## low-cristobalite SiO2(101) (single-silanol coverage: 4.9 nm⁻²), band of the Ta-O stretch of OH bonded to Hf and Ta (one mode per cell) at the reacting site after the step Ta-O-H* + HfCl4 → Ta-O-HfCl3* + HCl (earlier: TaCl5 binds at O-H and loses Cl as HCl, then H2O replaces the grafted group's Cl with OH, releasing HCl (four times)), simulation cell of 1.6 nm²
rev-vdW-DF2 results
remark: not checked against measurements; the product may have lower forms
infrared intensity (per cell, field normal to the surface): 47 km/mol